Computed values

When the initial intermediate in aqueous-phase Zr–O bond breaking by HF in the Zr(OH)₃–OZr(OH)₃ cluster model of ZrO₂ (1 further explicit water, etchant at 1 mol/L, a path on which the metal first binds the new group; at this point: with the bond whole and a new group other than water on the metal) is calculated with B3LYP-D4/C-PCM, the zirconium–oxygen separation along the bond to the leaving group is 2.038 Å, the Zr–F distance to the incoming group is 2.030 Å and the angle of the new bond relative to the bond to the leaving group is 155 deg. When the transition state for acid hydrolysis of the Zr-O bond of Zr(OH)₃-OZr(OH)₃ (a ZrO₂ cluster model) by H₃O⁺ in water (6 further explicit waters, etchant at 1 mol/L, hydrolysis; at this point: Zr-O forms and Zr-O breaks) is calculated with B3LYP-D4/C-PCM, the zirconium–oxygen separation along the bond to the leaving group is 2.974 Å, the imaginary frequency (absolute value) is 75 1/cm, the Zr-O distance (forming bond) is 2.364 Å and the ∠(forming bond, bond to LG) is 56 deg.